Simulation summary

At the DD-RSH-CAM level, a neutral Br vacancy in KNaTeBr6 (P312) (27-atom cell) (remark: doubtful) shows a calculated widest gap near the Fermi level of 3.062 eV.
According to WC, Se substituting for I in Cs2ScTlI6 (R-3) (1 in 18) has a net spin moment of the cell of 1 μB and a largest spin moment on one atom of 0.498 μB.